Q: What does HSE give for AgCuZn2 (I-4m2)?
A: The average DOS within approximately ±0.4 eV of the Fermi level is 0.187 states/eV per atom.

Q: What does HSE12 give for the (11-20) face of LaCuS2 (P3m1) (6.1 Å thick layer) (remark: doubtful: it includes the strain energy of another functional's geometry)?
A: The specific surface energy is 0.56 J/m².

Task: estimate the GGA-PBEsol result for the neutral Sc vacancy in Sr2Sc2Bi2S (I4/mmm) (35-atom host supercell).
Answer: average DOS within approximately ±0.4 eV of the Fermi level 0.807 states/eV per atom

Task: estimate the HSE result for a thin (10-10)-oriented layer of ScZr8 (~7 Å slab cut parallel to {11-20} of the hexagonal parent structure, with Ti occupying the outermost Zr sites) (remark: doubtful).
Answer: electron work function 3.90 eV

Q: What does r2SCAN+D3(BJ) give for a Br-on-S substitution (site 4 of 4) in ZrSn3S8 (P-3m1) (1 in every 24 substituted)?
A: The unit-cell edge length a is 3.676 Å, the lattice parameter c is 23.81 Å, the mean distance between the dopant and its 3 nearest neighbours is 2.864 Å and the relative change in volume per atom is 1.557 %.

Q: What does HISS give for Cs2MnBr6 (Fm-3m)?
A: The calculated Eg is 1.45 eV.

Task: estimate the GGA-PBEsol result for the neutral Pt vacancy in Sc2IrPt (Cmmm) (32 atoms per supercell, pure elements as reference).
Answer: energy of formation 1.90 eV

Q: What does HSE give for a Fe-on-Mg substitution in LiNbO3-type MgTiO3 (R3c) (1 in every 8 substituted) (remark: doubtful: it includes the strain energy of another functional's geometry)?
A: The substitutional energy is 2.70 eV.